r2SCAN+U and HSE06 gives TaMnLaSrO$_{6}$ (space group Pc) (remark: signs depend on the cell's orientation) a piezoelectric stress coefficient (e31) of 0.03 C/m², a piezoelectric stress coefficient (e32) of -0.18 C/m², a piezoelectric stress coefficient (e33) of -0.36 C/m² and a piezoelectric stress coefficient (e35) of -0.02 C/m². r2SCAN+U and HSE06 gives Ni$_{2}$VO$_{7}$P (space group Cm) (remark: signs depend on the cell's orientation) a piezoelectric stress coefficient (e11) of 1.31 C/m², a piezoelectric stress coefficient (e12) of -0.12 C/m², a piezoelectric stress coefficient (e13) of -0.04 C/m², a piezoelectric stress coefficient (e15) of -0.40 C/m², a piezoelectric stress coefficient (e24) of -0.19 C/m² and a piezoelectric stress coefficient (e26) of -0.05 C/m². DFT-r2SCAN gives SnTiO$_{4}$ (space group Cm) (remark: signs depend on the cell's orientation) a piezoelectric stress coefficient (e11) of -0.82 C/m², a piezoelectric stress coefficient (e12) of 0.31 C/m², a piezoelectric stress coefficient (e13) of -0.27 C/m², a piezoelectric stress coefficient (e15) of 0.36 C/m², a piezoelectric stress coefficient (e24) of -0.10 C/m² and a piezoelectric stress coefficient (e26) of -0.28 C/m². r2SCAN and HSE06 predicts that GaFeTb$_{3}$S$_{7}$ (space group P6$_{3}$) (remark: signs depend on the cell's orientation) has a piezoelectric stress coefficient (e14) of -0.01 C/m², a piezoelectric stress coefficient (e15) of 0.15 C/m², a piezoelectric stress coefficient (e31) of 0.03 C/m² and a piezoelectric stress coefficient (e33) of -1.04 C/m². DFT-r2SCAN predicts that bismuth triborate (space group Pca2$_{1}$) (remark: signs depend on the cell's orientation) has a piezoelectric stress coefficient (e15) of -0.41 C/m², a piezoelectric stress coefficient (e24) of -0.50 C/m², a piezoelectric stress coefficient (e31) of -1.53 C/m², a piezoelectric stress coefficient (e32) of -0.95 C/m² and a piezoelectric stress coefficient (e33) of -1.06 C/m². DFT-r2SCAN gives Ge$_{2}$ON$_{2}$ (space group Cmc2$_{1}$) (remark: signs depend on the cell's orientation) a piezoelectric stress coefficient (e15) of 0.27 C/m², a piezoelectric stress coefficient (e24) of 0.10 C/m², a piezoelectric stress coefficient (e31) of 0.08 C/m², a piezoelectric stress coefficient (e32) of -0.13 C/m² and a piezoelectric stress coefficient (e33) of -0.33 C/m². DFT-r2SCAN predicts that PtSi$_{3}$As$_{2}$ (space group P1) (remark: signs depend on the cell's orientation) has a piezoelectric stress coefficient (e21) of 0.08 C/m², a piezoelectric stress coefficient (e22) of -0.49 C/m², a piezoelectric stress coefficient (e23) of 0.10 C/m², a piezoelectric stress coefficient (e24) of 0.13 C/m², a piezoelectric stress coefficient (e25) of 0.02 C/m² and a piezoelectric stress coefficient (e26) of 0.03 C/m². r2SCAN+U+rVV10 and HSE06 gives rubidium manganese bromide (space group P6$_{3}$cm) (remark: signs depend on the cell's orientation) a piezoelectric stress coefficient (e15) of -0.02 C/m², a piezoelectric stress coefficient (e31) of 0.01 C/m² and a piezoelectric stress coefficient (e33) of -0.21 C/m². DFT-r2SCAN predicts that CuTl$_{2}$AsO$_{4}$ (space group P2$_{1}$) (remark: signs depend on the cell's orientation) has a piezoelectric stress coefficient (e34) of -0.02 C/m² and a piezoelectric stress coefficient (e36) of -0.11 C/m². r2SCAN+rVV10 and r2SCAN gives InAuTe$_{2}$ (space group I$\bar{4}$2m) (remark: signs depend on the cell's orientation) a piezoelectric stress coefficient (e14) of -0.01 C/m² and a piezoelectric stress coefficient (e36) of -0.02 C/m². DFT-r2SCAN predicts that P2Te2O9 (space group Cc) (remark: signs depend on the cell's orientation) has a piezoelectric stress coefficient (e11) of 0.05 C/m², a piezoelectric stress coefficient (e12) of 0.25 C/m², a piezoelectric stress coefficient (e13) of 0.28 C/m², a piezoelectric stress coefficient (e15) of 0.03 C/m², a piezoelectric stress coefficient (e24) of -0.09 C/m² and a piezoelectric stress coefficient (e26) of -0.10 C/m². r2SCAN+rVV10 and r2SCAN predicts that GaInZnTe$_{2}$Se$_{2}$ (space group C2) (remark: signs depend on the cell's orientation) has a piezoelectric stress coefficient (e14) of -0.04 C/m², a piezoelectric stress coefficient (e16) of -0.16 C/m², a piezoelectric stress coefficient (e21) of -0.16 C/m², a piezoelectric stress coefficient (e22) of -0.02 C/m², a piezoelectric stress coefficient (e23) of 0.15 C/m² and a piezoelectric stress coefficient (e25) of -0.04 C/m². DFT-r2SCAN predicts that GaAgSeS (space group Cc) (remark: signs depend on the cell's orientation) has a piezoelectric stress coefficient (e11) of -0.07 C/m², a piezoelectric stress coefficient (e12) of 0.01 C/m², a piezoelectric stress coefficient (e13) of -0.01 C/m², a piezoelectric stress coefficient (e15) of -0.27 C/m², a piezoelectric stress coefficient (e24) of 0.32 C/m² and a piezoelectric stress coefficient (e26) of 0.07 C/m². DFT-r2SCAN gives BeCN$_{2}$ (space group I$\bar{4}$2d) (remark: signs depend on the cell's orientation) a piezoelectric stress coefficient (e14) of -0.18 C/m² and a piezoelectric stress coefficient (e36) of 0.12 C/m². r2SCAN+U and HSE06 gives MnCuSbO$_{6}$ (space group P4$_{2}$nm) (remark: signs depend on the cell's orientation) a piezoelectric stress coefficient (e15) of 0.07 C/m², a piezoelectric stress coefficient (e31) of 0.01 C/m² and a piezoelectric stress coefficient (e33) of -0.02 C/m². DFT-r2SCAN gives MgZnSnF6 (space group P312) (remark: signs depend on the cell's orientation) a piezoelectric stress coefficient (e14) of -0.17 C/m² and a piezoelectric stress coefficient (e22) of -0.38 C/m². DFT-r2SCAN gives gehlenite C2AS (remark: signs depend on the cell's orientation) a piezoelectric stress coefficient (e14) of 0.37 C/m² and a piezoelectric stress coefficient (e36) of 0.05 C/m². DFT-r2SCAN gives Be$_{4}$Na$_{10}$Si$_{4}$O$_{17}$ (space group P$\bar{4}$3m) (remark: signs depend on the cell's orientation) a piezoelectric stress coefficient (e14) of 0.27 C/m². r2SCAN+rVV10 and r2SCAN predicts that InNaBr$_{4}$ (space group P2$_{1}$2$_{1}$2$_{1}$) (remark: signs depend on the cell's orientation) has a piezoelectric stress coefficient (e14) of -0.06 C/m², a piezoelectric stress coefficient (e25) of -0.02 C/m² and a piezoelectric stress coefficient (e36) of -0.16 C/m². DFT-r2SCAN predicts that Ge$_{7}$Si$_{25}$ (space group P1) (remark: signs depend on the cell's orientation) has a piezoelectric stress coefficient (e31) of 0.00 C/m², a piezoelectric stress coefficient (e32) of 0.00 C/m², a piezoelectric stress coefficient (e33) of 0.00 C/m², a piezoelectric stress coefficient (e34) of 0.00 C/m², a piezoelectric stress coefficient (e35) of 0.00 C/m² and a piezoelectric stress coefficient (e36) of 0.00 C/m². r2SCAN+rVV10 and r2SCAN predicts that selenium monosulfide (space group C2) (remark: signs depend on the cell's orientation) has a piezoelectric stress coefficient (e34) of 0.12 C/m² and a piezoelectric stress coefficient (e36) of 0.10 C/m². DFT-r2SCAN gives Ba$_{2}$Si$_{5}$N$_{8}$ (space group Pmn2$_{1}$) (remark: signs depend on the cell's orientation) a piezoelectric stress coefficient (e15) of 0.18 C/m², a piezoelectric stress coefficient (e24) of 0.07 C/m², a piezoelectric stress coefficient (e31) of 0.14 C/m², a piezoelectric stress coefficient (e32) of 0.10 C/m² and a piezoelectric stress coefficient (e33) of -0.19 C/m². r2SCAN+rVV10 and r2SCAN predicts that AlIn$_{4}$CuSe$_{8}$ (space group P$\bar{4}$2m) (remark: signs depend on the cell's orientation) has a piezoelectric stress coefficient (e14) of -0.27 C/m² and a piezoelectric stress coefficient (e36) of -0.22 C/m². DFT-r2SCAN gives BaNa$_{2}$Si$_{2}$O$_{6}$ (space group P2$_{1}$) (remark: signs depend on the cell's orientation) a piezoelectric stress coefficient (e34) of 0.03 C/m² and a piezoelectric stress coefficient (e36) of 0.05 C/m².